Simulation summary

crystal, symmetry, system, functional, result
orthorhombic FeSO4, Cmcm, -, DFT (r2SCAN), magnetic moment 0.7 μB per atom
γ-WO3, -, "(001)-plane biaxial strain: +2%, cell clamped out of plane", DFT (PBEsol), "energy relative to the unstrained cell 5.629 meV/atom; mean in-plane stress, positive in tension 4.345 GPa"